Computed values

BaAlGeH (space group P3m1, no. 156), uniaxially strained by +1% along [0001]
functional: DFT (PBEsol)
mean electron effective mass: 0.25 electron masses

Y2Fe2CGe2 (space group C2/m, no. 12)
functional: BEEF-vdW
formation energy: -0.59 eV per atom